Ba2Ge3O8 (P2_1/c, no. 14) by r2SCAN0 -> calculated band gap 6.24 eV
orthorhombic CaMoO3 by r²SCAN -> calculated band gap 0.00 eV
AgCuCdSiSe4 (I-4) by HSE06 -> calculated band gap 1.38 eV
As4Ba3Si2 (C2/c, no. 15) by HSE06 -> calculated band gap 1.36 eV
BrGeI (P3m1, no. 156) by HSE06+D3 -> calculated band gap 2.75 eV
AlB6O18ScSr6 (R-3, no. 148) by DD-RSH-CAM with spin-orbit coupling -> calculated band gap 9.04 eV
radium tantalum selenide (RaTaSe3) (P6_3/mmc, no. 194) by r2SCAN+rVV10 -> calculated band gap 0.00 eV
intermetallic Zr2Ru3Ga9 (Cmcm, no. 63) by r²SCAN -> calculated band gap 0.00 eV